Simulation summary

pristine Mo(110), Mo(CO)6 adsorbed on a full inhibitor layer of 1,3-dimethylimidazol-2-ylidene (bound by IMe → C5H7N2* + ½ H2; 2.6 per nm²), less one molecule per cell,, 1.54 nm² cell, gas at 10 Pa; transition-state theory on optB88-vdW//r2SCAN+rVV10 (remark: not checked against measurements; with estimated vibrations); log10 of the fractional coverage of physisorbed or chemisorbed intact molecules in equilibrium with the gas at 250 °C, not counting reactions -8.4